First-principles data

compound; case; theory; remark; activation barrier from the adsorbed reactant [eV]; reverse activation barrier from the separately adsorbed products [eV]; energy of the transition state less that on the clean surface, both relative to the gas [eV]
CH3C(C)NCCHN* → CH3C(C)NC* + HCN* on I-precovered (2.2 nm⁻²) Al/Co-terminated CoAl(110); 0.91 nm² cell; optB88-vdW//rev-vdW-DF2; "the same calculation in rev-vdW-DF2 missed its lab check on clean surfaces' barriers; the barrier may be too high, as the path starts above the reactants' lowest state; the program warned about an electronic state"; 1.47; 1.91; 0.06